When orthorhombic BaZn₂O₃ in Cmc2₁ (temperature: 600) is calculated with self-consistent phonons (a learned potential corrected by r2SCAN, on DFT's structure as the potential relaxed it when warm), the static ω_min in the supercell (SCPH, r2SCAN-corrected ML potential, T = 600 K) is -8 cm^-1, the lowest static phonon frequency among unit-cell-doubling modes at 600 K from SCPH using an r²SCAN-corrected interatomic potential is -8 cm^-1, the static frequency of the lowest Γ-point optical phonon at 600 K from SCPH with an r2SCAN-corrected potential is 62 cm^-1, the degree of anharmonicity at 600 K (SCPH, machine-learned potential corrected to r2SCAN) is 0.363, the volume at 600 K from SCPH with an r2SCAN-corrected machine-learned potential is 15.11 Å3/atom and the vibrational contribution to the free energy at 600 K by SCPH with an interatomic potential corrected to the r2SCAN level is -99.4 meV atom⁻¹.